DFT results

ordered FrBa$_{0.5}$Sr$_{0.5}$F$_{3}$ (Fm-3m)
functional: OFR2
remark: doubtful: the cell and its end members may not have kept one structure
energy of mixing from FrSrF3 and FrBaF3 in the Pm-3m structure: -1.430 meV/atom